Calculations on the (110) surface of TiNb2Cu [P4/nmm] with DFT (r2SCAN) yield an E_surf of 2.04 J/m^2. With r2SCAN+rVV10, we obtain for the (0001) surface plane of gamma-GeSe [P6_3mc] an E_surf of 0.15 J/m^2. Calculations on the (01-12) surface of CaGdCoNi3 [R3m] with DFT (r2SCAN) yield an E_surf of 1.38 J/m^2. With DFT (r2SCAN), we obtain for the (0001) surface plane of VTi2MgLiC2O3 [R3m] an E_surf of 1.17 J/m^2. Calculations on the (001) surface plane of Au5Ag2Pd5 [P-4m2] with DFT (r2SCAN) yield an E_surf of 1.34 J/m^2. Calculations on the (011) surface plane of AlGe3Sb [Pnma] with r2SCAN+rVV10 yield an E_surf of 0.98 J/m^2. Calculations on the (041) surface plane of Ir6MnLi [Pmmm] with DFT (r2SCAN) yield an E_surf of 2.00 J/m^2. Calculations on the (130) surface plane of Sr2OBr2 [Ibam] with DFT (r2SCAN) yield an E_surf of 0.38 J/m^2. Calculations on the (114) surface plane of Au6HfSc2 [I4/mmm] with DFT (PBEsol) yield an E_surf of 1.55 J/m^2. With DFT (r2SCAN), we obtain for the (001) surface of Fe8Co3Ga [P4/mmm] an E_surf of 2.16 J/m^2. Calculations on the (001) surface plane of CuPt3Ni2Co3 [C2] with DFT (r2SCAN) yield an E_surf of 1.77 J/m^2. Calculations on the (103) surface plane of RhPtAgO4 [Imma] with DFT (r2SCAN) (remark: may be polar) yield an E_surf of 1.47 J/m^2. Calculations on the (111) surface plane of BiNdTe [P4/nmm] with r2SCAN+rVV10 yield an E_surf of 0.67 J/m^2. Calculations on the (21-31) surface plane of PON [R32] with DFT (r2SCAN) (remark: may be polar) yield an E_surf of 1.38 J/m^2. With r2SCAN+rVV10, we obtain for the (131) surface plane of PdCaO3 [Cmcm] an E_surf of 1.86 J/m^2. With DFT (r2SCAN), we obtain for the (211) surface plane of fluorite-type Sn2Pt an E_surf of 0.72 J/m^2. Calculations on the (311) surface plane of Be5Pd [F-43m] with DFT (r2SCAN) yield an E_surf of 2.31 J/m^2. Calculations on the (331) surface plane of Rh2Te [Fm-3m] with DFT (PBEsol) yield an E_surf of 1.07 J/m^2. With DFT (r2SCAN), we obtain for the (100) surface plane of HgS2 [C2/c] an E_surf of 0.09 J/m^2. Calculations on the (001) surface of Mn5Sc2S8 [I-4m2] with DFT (r2SCAN) (remark: may be polar) yield an E_surf of 1.41 J/m^2. With DFT (PBEsol), we obtain for the (310) surface plane of ScBa4O4 [I4/m] an E_surf of 0.40 J/m^2. Calculations on the (11-1) surface plane of PtCoP4 [P2_1/c] (no spin) with DFT (r2SCAN) yield an E_surf of 1.43 J/m^2. Calculations on the (01-12) surface of Na5LiAl2F12 [R3] with DFT (r2SCAN) (remark: perhaps lowered by a distortion) yield an E_surf of 0.54 J/m^2. With DFT (PBEsol), we obtain for the (112) surface of V2H [C222] an E_surf of 2.58 J/m^2. With r2SCAN+rVV10, we obtain for the (01-11) surface plane of Po2Te3 [P3_121] an E_surf of 0.32 J/m^2. With DFT (r2SCAN), we obtain for the (0001) surface plane of W2Sn3O9 [P6_3/m] an E_surf of 0.15 J/m^2. Calculations on the (10-10) surface plane of hexagonal OsB with DFT (PBEsol) yield an E_surf of 3.31 J/m^2. With DFT (r2SCAN), we obtain for the (10-1) surface plane of Bi3S4Cl [P2_1/m] an E_surf of 0.13 J/m^2. With r2SCAN+rVV10, we obtain for the (10-11) surface of Sr2AuTe [R-3m] an E_surf of 0.66 J/m^2. With DFT (r2SCAN), we obtain for the (100) surface plane of zircon-type ScPO4 an E_surf of 0.75 J/m^2. Calculations on the (11-23) surface of LiNbO3-type ZnSnO3 [R3c] with DFT (r2SCAN) (remark: may be polar) yield an E_surf of 1.73 J/m^2. With r2SCAN+rVV10, we obtain for the (100) surface plane of cubic Sn2K2O3 an E_surf of 0.67 J/m^2.